Simulation summary

the gas-phase proton-transfer reaction Ga(C2H5)3 + CH3CH2OH → Ga(CH3CH2O)(C2H5)2 + C2H6 was studied in ωB97X-D3(BJ), where its d(Ga-C) for the reacting bond of reactant 1 equals 1.98 Å, its Mayer's bond order for the reacting gallium-carbon bond in the first-listed reactant equals 1.01, its Hirshfeld stockholder charge of the first reactant's gallium atom equals 0.50 e, its H–O interatomic distance for the bond undergoing reaction in the second reactant equals 0.96 Å and its Mayer bond order of the second reactant's reacting hydrogen–oxygen bond equals 0.98.